Simulation summary

[r²SCAN0] TaLaBa2O6 [C2/m]: atomic volume = 16 Å³/atom
[r2SCAN meta-GGA] Ni2Lu4C5 [Pmm2]: current spin polarization P (majority minus minority) = 0.00 %, minimum directional plasma frequency = 1.00 eV, highest Drude plasma frequency along any direction = 4.35 eV, ρλ product = 28.5 10⁻¹⁶ Ω m², product of bulk resistivity and mean free path along the most favourable axis = 12.2 10⁻¹⁶ Ω m², (ρλ)_max (worst axis) = 184.5 10⁻¹⁶ Ω m²
[r²SCAN+rVV10] CuBeGaSe3 [I-42d]: crystal density = 5.26 g cm⁻³, energy relative to competing phases = 24 meV per atom, cohesive energy Ec = 3.86 eV per atom
[r²SCAN+rVV10] In2Ir2Ac [I4/mmm]: incompressibility = 120 GPa
[r²SCAN+rVV10] LiZr3In4 [I4/mmm] (remark: the magnetic order is undecided): magnetic moment per atom = 0.1 μ_B/atom
[Ziman's formula (on r²SCAN's electron-phonon coupling, with PBEsol's spin-orbit correction)] AlInAu [F-43m], spin-orbit: if heavy: r2SCAN phonon-limited temperature coefficient of resistivity α at 300 K with any correction for spin-orbit coupling = 0.360 % per K
[r²SCAN+D4] Ga2La2Se [R-3m]: crystal density = 6.42 g cm⁻³, energy relative to competing phases = -44 meV per atom, Fermi-level density of states = 0.35 per eV per atom
[Boltzmann equation in r²SCAN] Zn3TeS2 [Cc]: relative coherence contribution to the lattice thermal conductivity at 300 K (BTE, r2SCAN) = 1.07 %, κL,max/κL,min (r2SCAN, 300 K) = 1.17, κ_lat along the lowest-conductivity axis (T = 300 K, r²SCAN) = 12.53 W m-1 K-1, r2SCAN average phonon linewidth-to-frequency ratio at 300 K = 1.7 %, average κL at 300 K (BTE, r2SCAN) = 13.52 W m-1 K-1
[r2SCAN meta-GGA] Ti4GeSb2 [I4/mcm]: crystal density = 6.33 g cm⁻³, energy relative to competing phases = 39 meV per atom, cohesive energy Ec = 4.57 eV per atom, Fermi-level density of states = 0.77 per eV per atom
[r²SCAN+D4] WLaN3 [R3m]: crystal density = 9.38 g cm⁻³, energy relative to competing phases = 19 meV per atom
[r2SCAN meta-GGA] V2TaC [Cmcm] (remark: with spin-orbit coupling): energy relative to competing phases = 61 meV per atom
[r²SCAN+rVV10] In4SnSe8 [R3m]: atomic volume = 27 Å³/atom
[r2SCAN meta-GGA] Sc3LiS4 [Cmmm]: E_form = -2.1 eV per atom
[r2SCAN meta-GGA] Ti3La4O12 [R-3]: shear modulus = 78 GPa, elastic modulus = 202 GPa
[r2SCAN meta-GGA] trigonal K2GeF6: magnetic moment per atom = 0.0 μ_B/atom
[r²SCAN+U] V3Fe2CuO12 [P-1]: maximum local moment m_max = 3.94 μ_B, magnetic polarization J = 0.00 T, FM stabilisation energy against the most favourable competing order = -6 meV per magnetic atom